First-principles data

When orthorhombic calcium difluoride (Pmc2_1, No. 26) is calculated with SevenNet-l3i5+D3(BJ) (machine-learned potential), the total-energy difference E − E_Pnma is 152.6 meV per atom.